We ran PBEsol+U on Mg₂CdZnS₄ [P4̄2m] (remark: without LO-TO splitting) and found that its top zone-centre optical mode is 346 cm-1.

When AgZn2GaTe4 [I-42m] is calculated with PET-OMat-S (machine-learned potential) (remark: without LO-TO splitting), the top zone-centre optical mode is 194 cm-1.

When BaMgPt₂Al [I4̄m2] is calculated with PET-MAD-S 1.6 (machine-learned potential) (remark: without LO-TO splitting), the top zone-centre optical mode is 286 cm-1.

We ran PET-MAD-S 1.6 (machine-learned potential) on Cu₂GeO₃ [Imm2] (remark: without LO-TO splitting) and found that its top zone-centre optical mode is 720 cm-1.